Compound	Symmetry	System	Method	Remark	Result
homonuclear pair of neutral calcium atoms in isolation	-	lowest electronic state found, relative to the separate atoms	scalar-relativistic MP2	not checked against measurements	energy relative to the separated atoms at R = 2.2 Å 4.132 eV; energy relative to the separated atoms at R = 2.4 Å 3.132 eV; energy relative to the separated atoms at R = 2.6 Å 2.286 eV; energy relative to the separated atoms at R = 2.8 Å 1.651 eV; energy relative to the separated atoms at R = 3 Å 0.983 eV
an antiparallel bilayer of WSe2 in AbA AcA stacking	-	sites lettered from the bottom, anions in capitals	rev-vdW-DF2	not checked against measurements; sensitive to the choice of valence shells	ΔE relative to AbA BaB stacking 75.16 meV per unit cell; d_int (distance between the layers' facing atomic planes) 3.762 Å
monoclinic InGaZnO4	P2/m	W–Zn complex (WIn–ZnGa), Ga and Zn ordered in rows, charge +2, on the In site with 6 O at 2.15 to 2.21 Å, atom: O with 1 W at 1.84 Å, 1 Zn at 2.16 Å and 1 In at 2.30 Å, 1.8 Å from the defect	PBEsol ΔSCF on r2SCAN geometries	such values missed their lab check	O 1s BE shift referenced to the same crystallographic site in the pristine host 1.11 eV; O 1s BE shift referenced to the mean over O sites in the pristine host 0.98 eV
TaN	P-62m	Cl trapped at a vacancy of N, Cl next to 5 Ta and 4 N	PBEsol on rescaled r2SCAN geometries	not checked against measurements; the small cell strains the interstitial, raising its energy	binding energy of interstitial chlorine to the vacancy excluding ZPE (positive for attraction) 3.50 eV; Cl–vacancy binding energy (relative to interstitial Cl, positive for attraction, with r2SCAN ZPE correction) 3.49 eV